Computed values

r²SCAN gives monoclinic TaMoV$_{2}$GeSi (space group Pm, monoclinic) a calculated band gap of 0.00 eV.